PBEsol on HSE06 geometries predicts that the N<sub>i</sub>-Nb<sub>Hf</sub> associate in monoclinic hafnia (#14) (charge +1, spin 1/2, about C1 symmetry, nucleus: Nb with 7 O at 1.98 to 2.29 Å and 1 N at 2.09 Å, part of the defect, 2.09 Å from the atom with the most spin) (remark: not checked against measurements; this charge is never the stable one; the sign means little, as η is near 1) has a nuclear quadrupole coupling constant for niobium-93 of 65.1 MHz.